Crystal	Space group	Case	Functional	Remark	Result
β-phase Si3N4 (0001) surface functionalized with NH2 at 6.0 groups/nm² and NH at 6.0 groups/nm²	-	etch step (*N)SiF3 + SF4(g) → *N(SF3) + SiF4(g) (SF4 breaking the last Si-N back bond; once the site has reacted with 2 HF; the site also has a dative bond), 1.50 nm² cell	HSE06-D3(BJ)//r2SCAN+rVV10 with a ωB97M-V cluster correction	not checked against measurements; the reference surface relaxed to a lower form	pre-reaction adsorption energy (negative = favorable) -0.47 eV
HZO	Pc	N on the O site paired with Si on the Hf site, polar orthorhombic phase, Hf and Zr in alternate (001) planes, charge +2, at a 4-fold site of O, C1 symmetry, local vibrational mode: the 4th highest of 4	r2SCAN	its lab check passed, but had no case like this	harm. freq. 831 1/cm; harmonic frequency ω with nitrogen-15 substituted for the defect's nitrogen-14 atom 831 1/cm; ω_harm (defect ²⁸Si → ³⁰Si) 827 1/cm
gaseous AlMe2(nPr)	-	name: dimethyl(propyl)aluminium	G0W0@ωB97X-D3(BJ)//ωB97X-D3(BJ)	not checked against measurements	vertical ionization energy from occupied level 2 (counted from the HOMO, degenerate levels as one) 10.1 eV; vertical ionization energy from occupied level 3 (counted from the HOMO, degenerate levels as one) 12.0 eV; vertical ionization energy from occupied level 4 (counted from the HOMO, degenerate levels as one) 12.0 eV; vertical ionization energy from occupied level 5 (counted from the HOMO, degenerate levels as one) 12.6 eV; vertical ionization energy from occupied level 6 (counted from the HOMO, degenerate levels as one) 13.1 eV; vertical ionization energy from occupied level 7 (counted from the HOMO, degenerate levels as one) 13.6 eV
wurtzite AlN with Mg on 25% of the cation sites and Ge on 25% of the cation sites	-	stress-free, one quasi-random Al24Mg12Ge12N48 cell, uniform polarization reversal through the layered hexagonal structure	LDA	not checked against measurements	polarization reversal barrier 230.9 meV per formula unit; energy of the switched state relative to the initial state, with the dopant sites unchanged 12.1 meV per formula unit; half of the polarisation reversal 2P_s along the c-axis 131.9 μC/cm2
unsupported (0001)-oriented slab of 8 cation layers from the P-3m1 hexagonal polymorph of La2O3	-	indexed on a 3.9 × 3.9 × 6.1 Å cell, bare	r2SCAN+rVV10	not checked against measurements; the k-mesh can miss a band edge	ionisation energy (mean of both faces) 5.70 eV; electron affinity averaged over both surfaces 1.36 eV; calculated E_gap (counting any surface states) 4.34 eV
monoclinic hafnium oxide	-	W on the Hf site paired with a H interstitial defect, charge +1, spin 1, about C1 symmetry, nucleus: H with 1 O at 0.98 Å and 1 Hf at 2.35 Å, part of the defect, 2.57 Å from the atom with the most spin	PBEsol on HSE06 geometries	-	¹H Fermi contact coupling 9.30 MHz; T(¹H) (A∥ = A_iso + 2T) 3.74 MHz; Voronoi spin population of the atom 0.020 electrons
Be diffusion along the coincidence interface of Rh(111) with O-terminated α-quartz SiO2(0001)	-	matched at 13:4 surface cells, rotated by 13.9°, SiO2 strained by -1.5% and -1.5%	RPBE	the same calculation in r2SCAN missed its lab check; an idealized interface	segregation energy from the Rh lattice interior, most stable bulk site as reference (negative = stable segregation) -2.97 eV
O₂Si-back-bonded Si dangling bond near the SiO2/Si(111) interface	-	1.4 Å into the amorphous SiO2 from interface 1, total charge 0, reaction: Si-H + H2O → Si-OH + H2	r2SCAN + transition-state theory with a kT/h prefactor	one path at one site in one model; not checked against measurements	log10 of the ZPE-corrected forward rate constant in s⁻¹ at 125 °C -5.2; log10 of the ZPE-corrected forward rate constant in s⁻¹ at 400 °C 2.4; log10 k_−1 (k_−1 in s⁻¹, reverse step, ZPE-corrected) at 125 °C -14.2; log10 k_−1 (k_−1 in s⁻¹, reverse step, ZPE-corrected) at 400 °C -2.9